PET-OMat-S (machine-learned potential) gives intermetallic Al$_6$VCrMn$_8$ (space group I4/mmm, tetragonal) a bulk modulus of 138 GPa.